Simulation summary

Task: estimate the GGA-PBEsol result for the Pb₆S₅Te(010) surface (space group C2/m) (12.8 Å thick layer).
Answer: surface energy 0.4 J/m²

Q: What does GGA-PBEsol give for the BiTeS(110) surface (space group C2/m) (8.2 Å thick layer)?
A: The surface energy is 0.3 J/m².

Task: estimate the r2SCAN+D4 result for the LuInO₃(001) surface (space group Pnma) (10.8 Å thick layer).
Answer: surface energy 1.7 J/m²

Q: What does EAM (force field) give for the Co₄Ni(010) surface (space group Immm) (5.2 Å thick layer)?
A: The surface energy is 3.1 J/m².

Task: estimate the GGA-PBEsol result for the (001) surface of PtS2 (space group Fd-3m) (10.0 Å film).
Answer: surface energy 0.9 J/m²

Task: estimate the r2SCAN+D3(BJ) result for the (100) surface of Ti2Mo3Si3 (space group Ibam) (9.6 Å film).
Answer: surface energy 3.3 J/m²

Q: What does WC give for the Ti₂Pt₃Zn(100) surface (space group C2/m) (8.2 Å thick layer) (remark: doubtful: it includes the strain energy of another functional's geometry)?
A: The surface energy is 2.0 J/m².

Task: estimate the optB88-vdW result for the BaPdP(112̄0) surface (space group P6̄m2) (10.4 Å thick layer) (remark: doubtful: it includes the strain energy of another functional's geometry).
Answer: surface energy 0.9 J/m²

Q: What does SevenNet-0 (machine-learned potential) give for the Sc₃CoZn₂(110) surface (space group P4/mmm) (6.8 Å thick layer)?
A: The surface energy is 1.2 J/m².

Q: What does PET-OMat-S (machine-learned potential) give for the Sc₂Au₃In(101̄0) surface (space group P3̄m1) (12.3 Å thick layer)?
A: The surface energy is 1.1 J/m².

Q: What does HSE06 give for the LaPdSn(001) surface (space group Pnma) (11.9 Å thick layer) (remark: doubtful: it includes the strain energy of another functional's geometry)?
A: The surface energy is 1.2 J/m².

Task: estimate the HSE06 result for the TiTa₂Ru₄Al(110) surface (space group P4/mmm) (10.9 Å thick layer) (remark: doubtful: it includes the strain energy of another functional's geometry).
Answer: surface energy 2.5 J/m²

Q: What does r2SCAN+D3(BJ) give for the (010) surface of Zr2Ru3PdSi3 (space group Amm2) (21.7 Å film)?
A: The surface energy is 2.8 J/m².

Q: What does PET-OMat-S (machine-learned potential) give for the BaPb₄Se₅(010) surface (space group Immm) (6.2 Å thick layer)?
A: The surface energy is 0.1 J/m².

Q: What does GGA-PBEsol give for the MnBiS₂Br(100) surface (space group C2/m) (6.2 Å thick layer) (remark: not the ground state)?
A: The surface energy is 0.5 J/m².

Q: What does r2SCAN+D3(BJ)-ATM give for the BaAgF₅(100) surface (space group P1̄) (8.3 Å thick layer) (remark: doubtful: it includes the strain energy of another functional's geometry)?
A: The surface energy is 0.5 J/m².

Q: What does HSEsol give for the ordered Cs₀.₅Rb₀.₅SbS₂(100) surface (space group C2) (7.9 Å thick layer) (remark: doubtful: it includes the strain energy of another functional's geometry)?
A: The surface energy is 0.1 J/m².

Task: estimate the HSE06 result for the (11-20) surface of SrCuSb (space group P63/mmc) (4.5 Å film) (remark: doubtful: it includes the strain energy of another functional's geometry).
Answer: surface energy 0.7 J/m²

Q: What does r²SCAN give for the (100) surface of D022 VPd3 (space group I4/mmm) (3.8 Å film) (remark: not the ground state; doubtful: it includes the strain energy of another functional's geometry)?
A: The surface energy is 1.8 J/m².

Task: estimate the HSEsol result for the HfZrMo(100) surface (space group I4mm) (6.7 Å thick layer) (remark: doubtful: it includes the strain energy of another functional's geometry).
Answer: surface energy 2.2 J/m²

Task: estimate the optB88-vdW result for the FeIr₂Rh(110) surface (space group Pmm2) (4.3 Å thick layer) (remark: not the ground state; doubtful: it includes the strain energy of another functional's geometry).
Answer: surface energy 2.5 J/m²

Task: estimate the PET-OMat-S (machine-learned potential) result for the (100) surface of CaZn2GaSi (space group I-4m2) (8.0 Å film).
Answer: surface energy 0.6 J/m²

Q: What does vdW-DF3-opt2 give for the Sr₂SiF₈(001) surface (space group C2/m) (8.7 Å thick layer) (remark: doubtful: it includes the strain energy of another functional's geometry)?
A: The surface energy is 0.6 J/m².

Task: estimate the rev-vdW-DF2 result for the Mg₂RhSi(101̄0) surface (space group P6₃/mmc) (10.8 Å thick layer) (remark: doubtful: it includes the strain energy of another functional's geometry).
Answer: surface energy 1.7 J/m²

Q: What does MACE-MPA-0 (machine-learned potential) give for the praseodymium cuprate(100) surface (space group I4/mmm) (9.8 Å thick layer)?
A: The surface energy is 1.0 J/m².

Q: What does r²SCAN give for the (101) surface of Hf5Co4Pd (space group P4/mmm) (9.2 Å film)?
A: The surface energy is 2.5 J/m².

Q: What does GGA-PBEsol give for the BaRhCu₂(112̄0) surface (space group R3m) (4.3 Å thick layer)?
A: The surface energy is 1.1 J/m².

Q: What does CHGNet 0.3.0 (machine-learned potential) give for the (001) surface of VGe2O6 (space group C2/c) (5.2 Å film)?
A: The surface energy is 0.7 J/m².

Task: estimate the rev-vdW-DF2 result for the calcium diselenite(001) surface (space group C2/c) (13.4 Å thick layer) (remark: doubtful: it includes the strain energy of another functional's geometry).
Answer: surface energy 0.3 J/m²

Q: What does HSE06 give for the CdHg₄ZnS₆(010) surface (space group Cm) (6.1 Å thick layer)?
A: The surface energy is 0.3 J/m².

Task: estimate the GGA-PBEsol result for the (110) surface of AmP (space group Fm-3m) (6.0 Å film).
Answer: surface energy 1.4 J/m²

Task: estimate the r2SCAN+SOC result for the Nb₄VGa₃(101) surface (space group I4/mcm) (8.9 Å thick layer) (remark: doubtful: it includes the strain energy of another functional's geometry).
Answer: surface energy 2.3 J/m²